Calculations on interstitial H in a-InGaZnO4 cooled at a rate of 3 K ps⁻¹ (Fermi level at the conduction band minimum, against ½H2) with DD-PBE0 (remark: a learned potential made the glass; the activation energy is too high, to judge by measurements) yield a sample-to-sample standard deviation of the sum of the lowest formation energy and the long-range migration barrier, charge state +1 of 0.10 eV.